{"compound": "antipolar orthorhombic ZrO2", "method": "DFT-PBEsol", "formation enthalpy [eV atom⁻¹]": -3.56, "experiment": "ZrO2 (baddeleyite, P21/c): formation enthalpy = -3.8022 eV/atom (298 K)"}
{"compound": "Ta5SbAs3", "space_group": "Cm", "method": "DFT-PBEsol", "formation enthalpy [eV atom⁻¹]": -0.47}
{"compound": "Sn2Pb2P2BrCl", "space_group": "P2/m", "method": "PET-OMAD-S (machine-learned potential)", "formation enthalpy [eV atom⁻¹]": -0.38}
{"compound": "Ga3P2As", "space_group": "I-4m2", "method": "DFT (LDA)", "remark": "doubtful: it includes the strain energy of another functional's geometry", "formation enthalpy [eV atom⁻¹]": -0.37}
{"compound": "GaAl3B2N6", "space_group": "Cm", "method": "PET-OMAD-S (machine-learned potential)", "formation enthalpy [eV atom⁻¹]": -0.95}
{"compound": "Mn-Fe compound Mn2Fe3", "space_group": "Immm", "method": "DFT-PBE", "remark": "doubtful", "formation enthalpy [eV atom⁻¹]": 0.04}
{"compound": "Mn-Fe-Ni compound MnFeNi2", "space_group": "Pmmm", "method": "WC", "remark": "doubtful: it includes the strain energy of another functional's geometry", "formation enthalpy [eV atom⁻¹]": 0.20}
{"compound": "magnesium zinc oxide (MgZn2O3)", "space_group": "R3", "method": "DFT-PBE", "formation enthalpy [eV atom⁻¹]": -1.85}
{"compound": "HfTiGe2Si2", "space_group": "F222", "method": "DFT-PBEsol", "formation enthalpy [eV atom⁻¹]": -0.55}
{"compound": "In2SeS", "space_group": "P-6m2", "method": "MACE-MPA-0+D3(BJ) (machine-learned potential)", "formation enthalpy [eV atom⁻¹]": -0.55}
{"compound": "Pt3TeSSe4", "space_group": "Cm", "method": "DFT-PBEsol", "formation enthalpy [eV atom⁻¹]": -0.39}
{"compound": "HfZrS2TeSe", "system": "free-standing 2D crystal", "method": "AM05", "remark": "doubtful: it includes the strain energy of another functional's geometry", "formation enthalpy [eV atom⁻¹]": -1.34}
{"compound": "Ca-La-Sn compound Ca3LaSn2", "space_group": "P-3m1", "method": "DFT-PBEsol", "remark": "doubtful: it includes the strain energy of another functional's geometry", "formation enthalpy [eV atom⁻¹]": -0.64}
{"compound": "TiSiC2", "space_group": "P3m1", "method": "revPBE", "remark": "doubtful: it includes the strain energy of another functional's geometry", "formation enthalpy [eV atom⁻¹]": -0.18}
{"compound": "GaAlNAs", "space_group": "R3m", "method": "DFT-PBEsol", "formation enthalpy [eV atom⁻¹]": -0.26}
{"compound": "hexagonal perovskite RbNiCl3", "method": "DFT-PBE", "formation enthalpy [eV atom⁻¹]": -1.23}